| compound | space group | case | method | remark | result |
|---|---|---|---|---|---|
| ordered Mg0.2Zn0.8O | Immm, orthorhombic | ε_biax = +2% in the (001) plane | MACE-MPA-0+D3(BJ) (machine-learned potential) | - | volume per atom 10 Å^3/atom |
| Rb3BiAs6Se12 | P-3, trigonal | - | HSE | - | calculated bandgap 2.2 eV |
| Sr2Pt6Si | C2/m, monoclinic | - | GGA-PBEsol | - | calculated bandgap 0.0 eV |
| InGa4P4Sb | Imm2 | - | r²SCAN | - | harmonic mean of the directional hole effective masses 0.314 m₀ |
| Al6PAs2Sb3 | Cm | - | B3LYP | - | calculated Eg^dir 1.826 eV |
| wurtzite GeC | - | ε_biax = -2.25% in the (0001) plane | DFT-LDA | - | strain energy per atom 20.50 meV/atom; average in-plane stress (tensile positive) -12.85 GPa |
| ordered In0.625Ga0.375Se0.875S0.125 | P3m1, trigonal | +2.4% biaxial strain in (0001), no Poisson relaxation | evGW@r²SCAN | - | calculated bandgap 1.3 eV |
| CsAuS2 | Cmcm, orthorhombic | - | DD-r²SCANH | - | calculated Eg^dir 3.243 eV |
| ordered CuAl0.5In2.5P2S2 | I-42m, tetragonal | - | GGA-PBEsol | - | formation energy per atom -0.4 eV/atom |
| MgCdZnSe3 | Imm2, orthorhombic | - | PET-OMAD-S (machine-learned potential) | - | bulk modulus 53 GPa |
| Fe5Ge2 | Ibam, orthorhombic | +2% biaxial strain in (001), no Poisson relaxation | r²SCAN | doubtful: it relaxed to a cell whose proportions differ from the given one's by over 8% | magnetization M 1.9 μB/atom |
| Ca2Nb2O7 | C2/m, monoclinic | +2% biaxial strain in (001), no Poisson relaxation | GGA-PBEsol | doubtful | harmonic mean of the directional hole effective masses 2.147 m₀ |
| Cu4AuSn | C2, monoclinic | - | HSE12s | - | volume per atom 15 Å^3/atom |
| Nb7Ni | R-3m, rhombohedral | - | GGA-PBEsol | - | near-Fermi-level density of states (DOS, window half-width ≈ 0.4 eV) 0.972 states/eV per atom; G_VRH 53.36 GPa; aggregate Young's modulus Y (VRH) 146.1 GPa; c11 251.1 GPa; c12 141.6 GPa; c13 156.5 GPa |
| C4N5Se3 | P-1, triclinic | lattice fixed to that of C4N5S3 | r²SCAN+D3(BJ) | - | calculated bandgap 0.0 eV |
| NaGeBiTe3 | P3m1, trigonal | [0001] axis strained by +2%, remaining dimensions unchanged | r²SCAN | - | average electron effective mass 0.19 m₀ |